First-principles data

monoclinic AgTa3O8 (space group P21/c, No. 14) was studied in r2SCAN, where its ΔEf equals -2.7 eV atom⁻¹.
Within r2SCAN, Pr2RuIrSi2 (space group P-4m2) is found to have a ΔEf of -0.9 eV atom⁻¹.
orthorhombic Ba2Nb2TeO10 (space group Pbca, No. 61) was studied in r²SCANh, where its ΔEf equals -2.7 eV atom⁻¹.
LaTi4Se8 (space group R-3m) was studied in r2SCAN, where its ΔEf equals -1.5 eV atom⁻¹.